Simulation summary

HSE06 on r²SCAN geometries run on Sn_Mg-doped MgZnO2 (Pmc21) at 12.5% site fraction, 2.6×10²¹ Sn/cm³, ordered alloy, periodic array of neutral dopants, at the undoped r2SCAN lattice, no spin-orbit coupling (remark: not checked against measurements; the host is distorted throughout the cell) finished: calculated mean position of the second-lowest impurity band in the band gap with respect to the valence band top = 1.92 eV, calculated bottom of the second-lowest impurity band in the gap above the valence band edge = 1.46 eV, calculated second-lowest in-gap impurity-band top, E − E_VBM = 2.03 eV, filled fraction of the second-lowest in-gap dopant band = 100 %, fraction on the tin atom of the second-lowest impurity band in the gap = 35 %, share on Sn's neighbours of the second-lowest impurity band in the gap = 50 %